- Cu$_2$K$_2$NpTe$_4$ (No. 12): r2SCAN+rVV10 first-neighbor distance r(Cu–Te) 2.63 angstrom, first-neighbor distance r(Np–Te) 3.04 angstrom, first-neighbor distance r(K–Te) 3.47 angstrom
- C$_{20}$H$_{10}$F$_6$ (No. 15): r2SCAN+rVV10 ΔE$_f$ -0.3 eV atom⁻¹
- BaMgSnSr (No. 216): r2SCAN computed band gap including spin-orbit coupling 0.00 eV
- K6MnS4 (P63mc): r2SCAN + spin-orbit coupling magnetocrystalline anisotropy coefficient 0.0030 MJ/m³, anisotropy energy E$_{ani}$ 0.0059 meV per magnetic atom